Computed values

bixbyite In2O3 [Ia-3], Ga on In's site next to Mo on In's site, charge +2, spin 1/2, on the In site with 6 O at a mean 2.19 Å and the In site with 6 O at a mean 2.19 Å, about C1 symmetry, nucleus: In with 6 O at 2.12 to 2.29 Å, 3.38 Å from the atom with the most spin by PBEsol on HSE06 geometries (remark: the isotropic part lacks core polarization) -> ¹¹⁵In isotropic hyperfine constant 390 MHz, anisotropic ¹¹⁵In hyperfine interaction constant b (A∥ = a + 2b) 4.68 MHz